Calculated properties

* SnPtTe (P213): r2SCAN modulus of rigidity (G) 61 GPa, Young's modulus 153 GPa
* L21 FeRu2Si, transition: Curie: r²SCAN linear response, Monte Carlo Curie temperature from linear response 645 K
* Sr2PO3N (Pnma): r²SCAN+rVV10 volumetric mass density 4.63 g/cm^3, decomposition energy (negative if stable) -46 meV/atom, energy of cohesion 5.68 eV/atom
* AlBa3O5 (I4/mcm): r2SCAN mean atomic volume 16.9 Å^3/atom
* HfWSi (Pnma): the Boltzmann equation for a metal (r²SCAN, scaled by Ziman's formula, with PBEsol's spin-orbit correction) phonon contribution to the resistivity at 77 K from Ziman's formula with the r2SCAN functional and any spin-orbit coupling (SOC) correction 6.18 μΩ-cm
* Sn3SrSe4 (Pm-3m): r²SCAN+rVV10 ΔHf -0.92 eV/atom
* silver zinc tin sulfide (I-42m): AMSET without the carriers' screening of phonons (r²SCAN's bands fitted to HSE06's, with spin-orbit coupling) μn at 900 K from AMSET 65 cm²/(V s), AMSET power factor at 900 K and optimal electron doping 5.6 μW/(cm K²), Seebeck coefficient calculated with AMSET at 900 K and an electron concentration of 10¹⁹ cm⁻³ -237 μV/K, zT_max (n-type, 900 K, assumed κ_lat) 0.39, AMSET electron mobility along the second-best axis at 900 K 69 cm²/(V s), intrinsic electron–polar-phonon scattering rate at 900 K 104.9 per ps
* RuCuO4(010) slab (Pnc2): r2SCAN work function φ 6.27 eV
* In2CuBa8(201) slab (C2/m): r²SCAN+rVV10 γ_surf 0.44 J m⁻²
* Mo3Ni2O8 (P63mc): r²SCAN+U volumetric mass density 6.23 g/cm^3, decomposition energy (negative if stable) 127 meV/atom
* Mn3Fe3P4O16(02-1) slab (P-1): r2SCAN γ_surf 0.59 J m⁻²
* Ta2Os5SiB2 (P4/mbm): r²SCAN, with independent particles imaginary part of the film's refractive index at 248 nm 2.90, real part of the film's complex refractive index at 248 nm 2.94